First-principles data

Compound & Case & Theory & Remark & Result \\
\hline
SiO2 on Si(001) under 1.5% biaxial compression & Si dangling bond (backed by three Si, a centre of the Pb family) near the interface, 0.9 Å into the Si from interface 1 & HSE06 & one site in one model; one charge is only metastable; this method failed its lab check & unrelaxed charge transition level (+1 → 0, initial-state geometry) with respect to the valence band top of Si 0.20 eV; reorganization energy in the final charge state, q = +1 → 0 0.29 eV; ΔQ between the relaxed geometries of charge states +1 and 0 2.4 amu^½ Å \\
interstitial O near the interface of HfO2/SiO2 on Si(001) & 0.6 Å into the Si from interface 1, the upper (001) face of Si against SiO2, bonded to 2 Si at charge 0, bonded to 2 Si at charge -2 & HSE06 & one site in one model; one charge is only metastable; not converged with the cell's size; this method missed its lab check; includes rebonding & unrelaxed charge transition level (-1 → 0, initial-state geometry) with respect to the valence band top of Si 0.72 eV; reorganization energy in the final charge state, q = -1 → 0 3.66 eV; ΔQ between the relaxed geometries of charge states 0 and -1 11.4 amu^½ Å \\
V_N near the Si$_{4}$O$_{5}$N$_{2}$/Si(001) interface & 1.0 Å deep in the a-Si$_{4}$O$_{5}$N$_{2}$ layer measured from interface 2, bonded to 3 Si & HSE06 & one site in one model; the defect moves or rebonds away from this site; this method missed its lab check & unrelaxed charge transition level (+1 → 0, initial-state geometry) with respect to the valence band top of Si 0.75 eV; reorganization energy in the final charge state, q = +1 → 0 0.28 eV; unrelaxed charge transition level (0 → +1, initial-state geometry) with respect to the valence band top of Si 0.21 eV; reorganization energy in the final charge state, q = 0 → +1 0.27 eV; ΔQ between the relaxed geometries of charge states +1 and 0 2.8 amu^½ Å \\
a Si vacancy near the interface of HfO2 on Si(001) & 8.5 Å into the Si from interface 1, the upper (001) face of Si against HfO2, at a site bonded to 4 Si & HSE06 & one site in one model; the defect moves or rebonds away from this site; not converged with the cell's size; this method missed its lab check; includes rebonding & unrelaxed charge transition level (-1 → -2, initial-state geometry) with respect to the valence band top of Si 1.38 eV; reorganization energy in the final charge state, q = -1 → -2 0.35 eV; unrelaxed charge transition level (-2 → -1, initial-state geometry) with respect to the valence band top of Si 0.76 eV; reorganization energy in the final charge state, q = -2 → -1 0.27 eV; ΔQ between the relaxed geometries of charge states -1 and -2 3.8 amu^½ Å \\